spinel Ni2GeO4; OFR2; largest spin moment on one atom 1.590 μB; vs measured: ordered moment 2.2 μB (cubic, for Ni, 4.2 K)